L12 Pt$_3$Zr (No. 221), (111) face, sites: 2 by RPA, on RPBE's structures → RPA adsorption energy of CO -1.17 eV
L12 TiPt3 (Pm-3m), (111) surface, sites: 2 by RPA, on RPBE's structures → RPA adsorption energy of CO -1.15 eV